Calculated properties

With ωB97M-V//ωB97X-D3(BJ), we obtain for the gas-phase dissociation MoO2(NMe2)2 → MoO(NMe2)2 + O (remark: not checked against measurements) a bond cleavage energy at 0 K of 6.47 eV. Calculations on the gas-phase dissociation Nb(NtBu)Br → Nb(NtBu) + Br with r2SCAN-D4//ωB97X-D3(BJ) (remark: not checked against measurements) yield a bond cleavage energy at 0 K of 4.13 eV. Calculations on the gas-phase dissociation InMe2(OtBu) → InMe(OtBu) + CH3 with PBE0-D3(BJ)//ωB97X-D3(BJ) (remark: not checked against measurements) yield a bond cleavage energy at 0 K of 2.51 eV. With r2SCAN-D4//ωB97X-D3(BJ), we obtain for gas-phase FeOCl<sub>2</sub> fragmenting into FeOCl and atomic chlorine (remark: not checked against measurements; the double hybrid and the other functionals disagree; a ground state's spin is unsure) a bond cleavage energy at 0 K of 2.90 eV. With B2GP-PLYP-D3(BJ)//ωB97X-D3(BJ), we obtain for the gas-phase dissociation TiCl2Br2 → TiClBr2 + Cl (remark: not checked against measurements) a bond cleavage energy at 0 K of 4.09 eV. Calculations on the gas-phase dissociation Hnacnac → CH3NHC(CH2)CHC(CH3)NCH3 + H (parent molecule: N,N'-dimethyl-2,4-pentanediimine (enamine)) with B2GP-PLYP-D3(BJ)//ωB97X-D3(BJ) (remark: not checked against measurements; spin-contaminated) yield a bond cleavage energy at 0 K of 3.75 eV. With r2SCAN-D4//ωB97X-D3(BJ), we obtain for the gas-phase dissociation MoCl4(NMe2) → MoCl3(NMe2) + Cl (remark: not checked against measurements) a bond cleavage energy at 0 K of 2.58 eV. With r2SCAN-D4//ωB97X-D3(BJ), we obtain for the dissociation of gaseous WF<sub>5</sub>(NCO) into WF<sub>5</sub> and NCO (remark: not checked against measurements) a bond cleavage energy at 0 K of 4.05 eV. With ωB97M-V//ωB97X-D3(BJ), we obtain for the gas-phase dissociation SiMe(OMe)2 → Si(OMe)2 + CH3 (remark: not checked against measurements) a bond cleavage energy at 0 K of 1.55 eV. With B2GP-PLYP-D3(BJ)//ωB97X-D3(BJ), we obtain for the gas-phase dissociation GaMe2(NH2) → GaMe(NH2) + CH3 (remark: not checked against measurements) a bond cleavage energy at 0 K of 3.23 eV. With ωB97M-V//ωB97X-D3(BJ), we obtain for the reaction RuCl4(g) → RuCl3(g) + Cl(g) (remark: not checked against measurements; a ground state's spin is unsure) a bond cleavage energy at 0 K of 2.39 eV. Calculations on the gas-phase dissociation GaMe2(nPr) → GaMe2 + nPr with r2SCAN-D4//ωB97X-D3(BJ) (remark: not checked against measurements) yield a bond cleavage energy at 0 K of 2.79 eV. Calculations on gas-phase SiH<sub>2</sub>(CF<sub>3</sub>) fragmenting into SiH(CF<sub>3</sub>) and atomic hydrogen with ωB97M-V//ωB97X-D3(BJ) (remark: not checked against measurements) yield a bond cleavage energy at 0 K of 2.70 eV. With r2SCAN-D4//ωB97X-D3(BJ), we obtain for the gas-phase dissociation SeEtF → SeF + C2H5 (remark: not checked against measurements) a bond cleavage energy at 0 K of 2.52 eV. Calculations on the gas-phase dissociation BCl3(OMe2) → BCl2(OMe2) + Cl with B2GP-PLYP-D3(BJ)//ωB97X-D3(BJ) (remark: not checked against measurements) yield a bond cleavage energy at 0 K of 4.87 eV. Calculations on the gas-phase dissociation Si(NMe2)2(OH) → Si(NMe2)2 + OH with ωB97M-V//ωB97X-D3(BJ) (remark: not checked against measurements) yield a bond cleavage energy at 0 K of 3.32 eV. With PBE0-D3(BJ)//ωB97X-D3(BJ), we obtain for gas-phase WHF<sub>2</sub> fragmenting into WHF and atomic fluorine (remark: not checked against measurements; a ground state's spin is unsure) a bond cleavage energy at 0 K of 5.75 eV. Calculations on the gas-phase dissociation Zn(SiMe3) → Zn + SiMe3 with CCSD(T)//ωB97X-D3(BJ) (remark: not checked against measurements) yield a bond cleavage energy at 0 K of 0.63 eV. Calculations on gas-phase CoCl(CO)<sub>2</sub> fragmenting into Co(CO)<sub>2</sub> and atomic chlorine with B2GP-PLYP-D3(BJ)//ωB97X-D3(BJ) (remark: not checked against measurements; the double hybrid and the other functionals disagree; spin-contaminated) yield a bond cleavage energy at 0 K of 2.97 eV. With ωB97M-V//ωB97X-D3(BJ), we obtain for the gas-phase dissociation tBuBr → tBu + Br (parent molecule: tert-butyl bromide) (remark: not checked against measurements) a bond cleavage energy at 0 K of 2.89 eV. Calculations on gas-phase IrHF fragmenting into IrH and atomic fluorine with ωB97M-V//ωB97X-D3(BJ) (remark: not checked against measurements; a ground state's spin is unsure) yield a bond cleavage energy at 0 K of 3.99 eV. Calculations on gas-phase MoCl<sub>4</sub>Br fragmenting into MoCl<sub>4</sub> and atomic bromine with B2GP-PLYP-D3(BJ)//ωB97X-D3(BJ) (remark: not checked against measurements) yield a bond cleavage energy at 0 K of 1.51 eV. Calculations on the gas-phase dissociation SiH2(NMe2)2 → SiH2(NMe2) + NMe2 with ωB97M-V//ωB97X-D3(BJ) (remark: not checked against measurements) yield a bond cleavage energy at 0 K of 3.99 eV. Calculations on the gas-phase dissociation SiMe3F → SiMe2F + CH3 with CCSD(T)//ωB97X-D3(BJ) (remark: not checked against measurements) yield a bond cleavage energy at 0 K of 4.05 eV.